Calculated properties

At the RPBE//rev-vdW-DF2 level, MoOI3 on Si-terminated h-MoSi2(10-11) (remark: the same calculation in rev-vdW-DF2 missed its lab check on binding energies; the surface itself rearranges) shows an adsorption Gibbs free energy ΔG_ads(T, p) at T = 200 °C and p = 10 Pa, harmonic approximation of -0.06 eV, an adsorption Gibbs free energy ΔG_ads(T, p) at T = 300 °C and p = 10 Pa, harmonic approximation of 0.26 eV and an adsorption Gibbs free energy ΔG_ads(T, p) at T = 400 °C and p = 10 Pa, harmonic approximation of 0.57 eV.
At the optB88-vdW//rev-vdW-DF2 level, HiPr-amd adsorbed on Cu(111) (HiPr-amd: N,N'-diisopropylacetamidine) (remark: the same calculation in rev-vdW-DF2 missed its lab check on binding energies) shows an adsorption Gibbs free energy ΔG_ads(T, p) at T = 200 °C and p = 10 Pa, harmonic approximation of 0.18 eV, an adsorption Gibbs free energy ΔG_ads(T, p) at T = 300 °C and p = 10 Pa, harmonic approximation of 0.47 eV and an adsorption Gibbs free energy ΔG_ads(T, p) at T = 400 °C and p = 10 Pa, harmonic approximation of 0.76 eV.
At the r2SCAN+rVV10//rev-vdW-DF2 level, SiBr4 adsorbed on Si-terminated C54-TiSi2(111) (remark: the same calculation in rev-vdW-DF2 missed its lab check on binding energies) shows an adsorption Gibbs free energy ΔG_ads(T, p) at T = 200 °C and p = 10 Pa, harmonic approximation of 0.79 eV, an adsorption Gibbs free energy ΔG_ads(T, p) at T = 300 °C and p = 10 Pa, harmonic approximation of 1.04 eV and an adsorption Gibbs free energy ΔG_ads(T, p) at T = 400 °C and p = 10 Pa, harmonic approximation of 1.29 eV.
According to RPBE//rev-vdW-DF2, ScBr3 on the Al/Sc-terminated (111) surface of Al3Sc (remark: the same calculation in rev-vdW-DF2 missed its lab check on binding energies) has an adsorption Gibbs free energy ΔG_ads(T, p) at T = 200 °C and p = 10 Pa, harmonic approximation of -0.58 eV, an adsorption Gibbs free energy ΔG_ads(T, p) at T = 300 °C and p = 10 Pa, harmonic approximation of -0.31 eV and an adsorption Gibbs free energy ΔG_ads(T, p) at T = 400 °C and p = 10 Pa, harmonic approximation of -0.04 eV.
At the r2SCAN+rVV10//rev-vdW-DF2 level, Ni/Si-terminated NiSi(111) with adsorbed cyclo-C(CH2CH3)CH2CH2CH2CH (remark: the same calculation in rev-vdW-DF2 missed its lab check on binding energies) shows an adsorption Gibbs free energy ΔG_ads(T, p) at T = 200 °C and p = 10 Pa, harmonic approximation of -0.39 eV, an adsorption Gibbs free energy ΔG_ads(T, p) at T = 300 °C and p = 10 Pa, harmonic approximation of -0.09 eV and an adsorption Gibbs free energy ΔG_ads(T, p) at T = 400 °C and p = 10 Pa, harmonic approximation of 0.21 eV.
According to rev-vdW-DF2, the ring species CH2CH2CH2CHCH adsorbed on HfSi(210) with Si as the outermost layer (b axis shortest, a axis longest) (remark: this method missed its lab check on binding energies) has an adsorption Gibbs free energy ΔG_ads(T, p) at T = 200 °C and p = 10 Pa, harmonic approximation of 0.31 eV, an adsorption Gibbs free energy ΔG_ads(T, p) at T = 300 °C and p = 10 Pa, harmonic approximation of 0.56 eV and an adsorption Gibbs free energy ΔG_ads(T, p) at T = 400 °C and p = 10 Pa, harmonic approximation of 0.81 eV.
According to optB88-vdW//rev-vdW-DF2, the SiH2Cl2/Mo(110) adsorption system (remark: the same calculation in rev-vdW-DF2 missed its lab check on binding energies; some starts fell apart, so it may be short-lived) has an adsorption Gibbs free energy ΔG_ads(T, p) at T = 200 °C and p = 10 Pa, harmonic approximation of -1.22 eV, an adsorption Gibbs free energy ΔG_ads(T, p) at T = 300 °C and p = 10 Pa, harmonic approximation of -0.97 eV and an adsorption Gibbs free energy ΔG_ads(T, p) at T = 400 °C and p = 10 Pa, harmonic approximation of -0.72 eV.
At the optB88-vdW//rev-vdW-DF2 level, HN(CH3)2 adsorbed on the (110) facet of Mo5Si3 with Si as the terminating layer (remark: the same calculation in rev-vdW-DF2 missed its lab check on binding energies) shows an adsorption Gibbs free energy ΔG_ads(T, p) at T = 200 °C and p = 10 Pa, harmonic approximation of 0.19 eV, an adsorption Gibbs free energy ΔG_ads(T, p) at T = 300 °C and p = 10 Pa, harmonic approximation of 0.45 eV and an adsorption Gibbs free energy ΔG_ads(T, p) at T = 400 °C and p = 10 Pa, harmonic approximation of 0.71 eV.
According to optB88-vdW//rev-vdW-DF2, Ir(acac)(CO)2 adsorbed on Ir(211) (acac: acetylacetonate) (remark: the same calculation in rev-vdW-DF2 missed its lab check on binding energies) has an adsorption Gibbs free energy ΔG_ads(T, p) at T = 200 °C and p = 10 Pa, harmonic approximation of -2.87 eV, an adsorption Gibbs free energy ΔG_ads(T, p) at T = 300 °C and p = 10 Pa, harmonic approximation of -2.58 eV and an adsorption Gibbs free energy ΔG_ads(T, p) at T = 400 °C and p = 10 Pa, harmonic approximation of -2.29 eV.
At the rev-vdW-DF2 level, Al(CH3CH(CH2)CH3)F2* on Al/Rh-terminated RhAl(110) (remark: this method missed its lab check on binding energies) shows an adsorption Gibbs free energy ΔG_ads(T, p) at T = 200 °C and p = 10 Pa, harmonic approximation of -0.59 eV, an adsorption Gibbs free energy ΔG_ads(T, p) at T = 300 °C and p = 10 Pa, harmonic approximation of -0.30 eV and an adsorption Gibbs free energy ΔG_ads(T, p) at T = 400 °C and p = 10 Pa, harmonic approximation of -0.02 eV.
At the optB88-vdW//rev-vdW-DF2 level, AlCl2F on the Al/Co-terminated (110) surface of CoAl (remark: the same calculation in rev-vdW-DF2 missed its lab check on binding energies; some starts fell apart, so it may be short-lived) shows an adsorption Gibbs free energy ΔG_ads(T, p) at T = 200 °C and p = 10 Pa, harmonic approximation of -0.73 eV, an adsorption Gibbs free energy ΔG_ads(T, p) at T = 300 °C and p = 10 Pa, harmonic approximation of -0.47 eV and an adsorption Gibbs free energy ΔG_ads(T, p) at T = 400 °C and p = 10 Pa, harmonic approximation of -0.21 eV.
At the optB88-vdW//rev-vdW-DF2 level, I2/t-WSi2(112) (Si-terminated) (remark: the same calculation in rev-vdW-DF2 missed its lab check on binding energies; some starts fell apart, so it may be short-lived) shows an adsorption Gibbs free energy ΔG_ads(T, p) at T = 200 °C and p = 10 Pa, harmonic approximation of -0.11 eV, an adsorption Gibbs free energy ΔG_ads(T, p) at T = 300 °C and p = 10 Pa, harmonic approximation of 0.12 eV and an adsorption Gibbs free energy ΔG_ads(T, p) at T = 400 °C and p = 10 Pa, harmonic approximation of 0.34 eV.
According to RPBE//rev-vdW-DF2, C2H2 adsorbed on the (10-12) facet of NbSi2 with Si as the terminating layer (remark: the same calculation in rev-vdW-DF2 missed its lab check on binding energies) has an adsorption Gibbs free energy ΔG_ads(T, p) at T = 200 °C and p = 10 Pa, harmonic approximation of -0.79 eV, an adsorption Gibbs free energy ΔG_ads(T, p) at T = 300 °C and p = 10 Pa, harmonic approximation of -0.53 eV and an adsorption Gibbs free energy ΔG_ads(T, p) at T = 400 °C and p = 10 Pa, harmonic approximation of -0.27 eV.
At the optB88-vdW//rev-vdW-DF2 level, CH3CHCH2 adsorbed on Ru(10-15) (remark: the same calculation in rev-vdW-DF2 missed its lab check on binding energies) shows an adsorption Gibbs free energy ΔG_ads(T, p) at T = 200 °C and p = 10 Pa, harmonic approximation of -0.52 eV, an adsorption Gibbs free energy ΔG_ads(T, p) at T = 300 °C and p = 10 Pa, harmonic approximation of -0.27 eV and an adsorption Gibbs free energy ΔG_ads(T, p) at T = 400 °C and p = 10 Pa, harmonic approximation of -0.01 eV.
According to optB88-vdW//rev-vdW-DF2, SiHI3 on the Ru/Si-terminated CsCl-type RuSi(110) surface (remark: the same calculation in rev-vdW-DF2 missed its lab check on binding energies) has an adsorption Gibbs free energy ΔG_ads(T, p) at T = 200 °C and p = 10 Pa, harmonic approximation of 0.22 eV, an adsorption Gibbs free energy ΔG_ads(T, p) at T = 300 °C and p = 10 Pa, harmonic approximation of 0.50 eV and an adsorption Gibbs free energy ΔG_ads(T, p) at T = 400 °C and p = 10 Pa, harmonic approximation of 0.76 eV.
According to r2SCAN+rVV10//rev-vdW-DF2, Al(CH3)F2 adsorbed on Al-terminated Al3Ti(110) (remark: the same calculation in rev-vdW-DF2 missed its lab check on binding energies) has an adsorption Gibbs free energy ΔG_ads(T, p) at T = 200 °C and p = 10 Pa, harmonic approximation of -0.80 eV, an adsorption Gibbs free energy ΔG_ads(T, p) at T = 300 °C and p = 10 Pa, harmonic approximation of -0.54 eV and an adsorption Gibbs free energy ΔG_ads(T, p) at T = 400 °C and p = 10 Pa, harmonic approximation of -0.28 eV.
At the optB88-vdW//rev-vdW-DF2 level, Ti(N(CH3)2)2Cl2 adsorbed on N/Ti-terminated TiN(100) (remark: the same calculation in rev-vdW-DF2 missed its lab check on binding energies) shows an adsorption Gibbs free energy ΔG_ads(T, p) at T = 200 °C and p = 10 Pa, harmonic approximation of -1.79 eV, an adsorption Gibbs free energy ΔG_ads(T, p) at T = 300 °C and p = 10 Pa, harmonic approximation of -1.42 eV and an adsorption Gibbs free energy ΔG_ads(T, p) at T = 400 °C and p = 10 Pa, harmonic approximation of -1.05 eV.
According to optB88-vdW//rev-vdW-DF2, (CH3)3CNH2 adsorbed on Ni(111) (remark: the same calculation in rev-vdW-DF2 missed its lab check on binding energies) has an adsorption Gibbs free energy ΔG_ads(T, p) at T = 200 °C and p = 10 Pa, harmonic approximation of -0.01 eV, an adsorption Gibbs free energy ΔG_ads(T, p) at T = 300 °C and p = 10 Pa, harmonic approximation of 0.26 eV and an adsorption Gibbs free energy ΔG_ads(T, p) at T = 400 °C and p = 10 Pa, harmonic approximation of 0.52 eV.
At the r2SCAN+rVV10//rev-vdW-DF2 level, CH2NH adsorbed on Si-terminated ZrSi2(021) (axes c < a < b) (remark: the same calculation in rev-vdW-DF2 missed its lab check on binding energies) shows an adsorption Gibbs free energy ΔG_ads(T, p) at T = 200 °C and p = 10 Pa, harmonic approximation of -0.78 eV, an adsorption Gibbs free energy ΔG_ads(T, p) at T = 300 °C and p = 10 Pa, harmonic approximation of -0.50 eV and an adsorption Gibbs free energy ΔG_ads(T, p) at T = 400 °C and p = 10 Pa, harmonic approximation of -0.23 eV.
According to r2SCAN+rVV10//rev-vdW-DF2, Ti(C6H6)2 on Si-terminated TiSi(210) (b < c < a setting) (remark: the same calculation in rev-vdW-DF2 missed its lab check on binding energies) has an adsorption Gibbs free energy ΔG_ads(T, p) at T = 200 °C and p = 10 Pa, harmonic approximation of 0.18 eV, an adsorption Gibbs free energy ΔG_ads(T, p) at T = 300 °C and p = 10 Pa, harmonic approximation of 0.43 eV and an adsorption Gibbs free energy ΔG_ads(T, p) at T = 400 °C and p = 10 Pa, harmonic approximation of 0.68 eV.
According to rev-vdW-DF2, the CH2CHOH/W(110) adsorption system (remark: this method missed its lab check on binding energies) has an adsorption Gibbs free energy ΔG_ads(T, p) at T = 200 °C and p = 10 Pa, harmonic approximation of -0.67 eV, an adsorption Gibbs free energy ΔG_ads(T, p) at T = 300 °C and p = 10 Pa, harmonic approximation of -0.39 eV and an adsorption Gibbs free energy ΔG_ads(T, p) at T = 400 °C and p = 10 Pa, harmonic approximation of -0.11 eV.
According to r2SCAN+rVV10//rev-vdW-DF2, H2 adsorbed on the (110) facet of Mo3Si with Si as the terminating layer (remark: the same calculation in rev-vdW-DF2 missed its lab check on binding energies) has an adsorption Gibbs free energy ΔG_ads(T, p) at T = 200 °C and p = 10 Pa, harmonic approximation of 0.58 eV, an adsorption Gibbs free energy ΔG_ads(T, p) at T = 300 °C and p = 10 Pa, harmonic approximation of 0.78 eV and an adsorption Gibbs free energy ΔG_ads(T, p) at T = 400 °C and p = 10 Pa, harmonic approximation of 0.98 eV.
At the optB88-vdW//rev-vdW-DF2 level, N2 on Al-terminated θ-CuAl2(001) (remark: the same calculation in rev-vdW-DF2 missed its lab check on binding energies; the surface itself rearranges) shows an adsorption Gibbs free energy ΔG_ads(T, p) at T = 200 °C and p = 10 Pa, harmonic approximation of 0.59 eV, an adsorption Gibbs free energy ΔG_ads(T, p) at T = 300 °C and p = 10 Pa, harmonic approximation of 0.84 eV and an adsorption Gibbs free energy ΔG_ads(T, p) at T = 400 °C and p = 10 Pa, harmonic approximation of 1.09 eV.
At the RPBE//rev-vdW-DF2 level, the HF/Co(0001) adsorption system (remark: the same calculation in rev-vdW-DF2 missed its lab check on binding energies) shows an adsorption Gibbs free energy ΔG_ads(T, p) at T = 200 °C and p = 10 Pa, harmonic approximation of 0.83 eV, an adsorption Gibbs free energy ΔG_ads(T, p) at T = 300 °C and p = 10 Pa, harmonic approximation of 1.01 eV and an adsorption Gibbs free energy ΔG_ads(T, p) at T = 400 °C and p = 10 Pa, harmonic approximation of 1.19 eV.
According to optB88-vdW//rev-vdW-DF2, Co/Si-terminated CoSi2(110) with adsorbed cyclo-CH(SiH3)CHCHCHCH (remark: the same calculation in rev-vdW-DF2 missed its lab check on binding energies) has an adsorption Gibbs free energy ΔG_ads(T, p) at T = 200 °C and p = 10 Pa, harmonic approximation of 0.06 eV, an adsorption Gibbs free energy ΔG_ads(T, p) at T = 300 °C and p = 10 Pa, harmonic approximation of 0.36 eV and an adsorption Gibbs free energy ΔG_ads(T, p) at T = 400 °C and p = 10 Pa, harmonic approximation of 0.65 eV.
At the optB88-vdW//rev-vdW-DF2 level, SiO adsorbed on Rh(111) (remark: the same calculation in rev-vdW-DF2 missed its lab check on binding energies) shows an adsorption Gibbs free energy ΔG_ads(T, p) at T = 200 °C and p = 10 Pa, harmonic approximation of -1.64 eV, an adsorption Gibbs free energy ΔG_ads(T, p) at T = 300 °C and p = 10 Pa, harmonic approximation of -1.41 eV and an adsorption Gibbs free energy ΔG_ads(T, p) at T = 400 °C and p = 10 Pa, harmonic approximation of -1.17 eV.
At the r2SCAN+rVV10//rev-vdW-DF2 level, Al(CH3)ClF adsorbed on the (100) facet of RuAl with Al as the terminating layer (remark: the same calculation in rev-vdW-DF2 missed its lab check on binding energies) shows an adsorption Gibbs free energy ΔG_ads(T, p) at T = 200 °C and p = 10 Pa, harmonic approximation of -1.13 eV, an adsorption Gibbs free energy ΔG_ads(T, p) at T = 300 °C and p = 10 Pa, harmonic approximation of -0.84 eV and an adsorption Gibbs free energy ΔG_ads(T, p) at T = 400 °C and p = 10 Pa, harmonic approximation of -0.56 eV.
At the rev-vdW-DF2 level, AlH3 adsorbed on Al-terminated γ-TiAl(110) (remark: this method missed its lab check on binding energies) shows an adsorption Gibbs free energy ΔG_ads(T, p) at T = 200 °C and p = 10 Pa, harmonic approximation of -0.82 eV, an adsorption Gibbs free energy ΔG_ads(T, p) at T = 300 °C and p = 10 Pa, harmonic approximation of -0.58 eV and an adsorption Gibbs free energy ΔG_ads(T, p) at T = 400 °C and p = 10 Pa, harmonic approximation of -0.34 eV.
According to rev-vdW-DF2, Al(CH2CHCH2)I2 on the Al/Ir-terminated (110) surface of IrAl (remark: this method missed its lab check on binding energies) has an adsorption Gibbs free energy ΔG_ads(T, p) at T = 200 °C and p = 10 Pa, harmonic approximation of -2.16 eV, an adsorption Gibbs free energy ΔG_ads(T, p) at T = 300 °C and p = 10 Pa, harmonic approximation of -1.84 eV and an adsorption Gibbs free energy ΔG_ads(T, p) at T = 400 °C and p = 10 Pa, harmonic approximation of -1.53 eV.
At the rev-vdW-DF2 level, SiI4 adsorbed on the (10-12) facet of TaSi2 with Si as the terminating layer (remark: this method missed its lab check on binding energies; some starts fell apart, so it may be short-lived) shows an adsorption Gibbs free energy ΔG_ads(T, p) at T = 200 °C and p = 10 Pa, harmonic approximation of 0.50 eV, an adsorption Gibbs free energy ΔG_ads(T, p) at T = 300 °C and p = 10 Pa, harmonic approximation of 0.76 eV and an adsorption Gibbs free energy ΔG_ads(T, p) at T = 400 °C and p = 10 Pa, harmonic approximation of 1.02 eV.
According to RPBE//rev-vdW-DF2, SiI2 adsorbed on Ni-terminated δ-Ni2Si(100) (axes b < a < c) (remark: the same calculation in rev-vdW-DF2 missed its lab check on binding energies; a bond is so stretched that an adsorbate may be little more than its pieces) has an adsorption Gibbs free energy ΔG_ads(T, p) at T = 200 °C and p = 10 Pa, harmonic approximation of -1.04 eV, an adsorption Gibbs free energy ΔG_ads(T, p) at T = 300 °C and p = 10 Pa, harmonic approximation of -0.77 eV and an adsorption Gibbs free energy ΔG_ads(T, p) at T = 400 °C and p = 10 Pa, harmonic approximation of -0.51 eV.
At the RPBE//rev-vdW-DF2 level, NO adsorbed on the (110) facet of Al3Ta with Al as the terminating layer (remark: the same calculation in rev-vdW-DF2 missed its lab check on binding energies) shows an adsorption Gibbs free energy ΔG_ads(T, p) at T = 200 °C and p = 10 Pa, harmonic approximation of -0.53 eV, an adsorption Gibbs free energy ΔG_ads(T, p) at T = 300 °C and p = 10 Pa, harmonic approximation of -0.27 eV and an adsorption Gibbs free energy ΔG_ads(T, p) at T = 400 °C and p = 10 Pa, harmonic approximation of -0.01 eV.